BeCd4Se3Te2 [Imm2, No. 44], with the lattice vectors of BeZn4Se3Te2 by r2SCAN meta-GGA → average nearest-neighbor distance 2.457 Å, Cd-site bond length averaged over the 4 nearest neighbours 2.553 Å
PbO [Cmc21], on the lattice of SnO by rVV10 → average nearest-neighbor distance 2.302 Å, Pb-site bond length averaged over the 4 nearest neighbours 2.379 Å
ZrIrCo [Imma, No. 74], -1.5% biaxial strain parallel to (010), zero out-of-plane strain by r2SCAN meta-GGA → average nearest-neighbor distance 2.580 Å, minimum first-shell coordination distance d_min of Co 2.419 Å, first-shell Co bond distance (max.) 2.488 Å
Nb2Cu3Ni [P63/mmc], on the lattice of Nb2Cu3Al by DFT (PBEsol) → average nearest-neighbor distance 2.536 Å, Ni-site bond length averaged over the 6 nearest neighbours 2.442 Å